We ran PBEsol on orthorhombic As2 Co2 Fe1 Ta1 (space group Pmc21, orthorhombic) and found that its density of electronic states g(E) within roughly 0.4 eV on either side of the Fermi level is 0.775 states/eV per atom, its spin polarization near E_F is -15.75 % and its maximum spin magnetic moment on a single atom is 2.245 μB.
When a Cd_{Ti} center in tetragonal Pd2 Ti1 (space group I4/mmm, tetragonal) (11.1% Cd-doped) is calculated with SOGGA, the density of electronic states g(E) within roughly 0.4 eV on either side of the Fermi level is 0.626 states/eV per atom.
We ran HSE06 on TaPd6Al (space group P4/mmm) and found that its density of electronic states g(E) within roughly 0.4 eV on either side of the Fermi level is 0.145 states/eV per atom.
When Cu substituting for Rh in YbRh2Si2 (space group I4/mmm) (1 in 10) is calculated with HSE06 (remark: doubtful), the density of electronic states g(E) within roughly 0.4 eV on either side of the Fermi level is 0.360 states/eV per atom.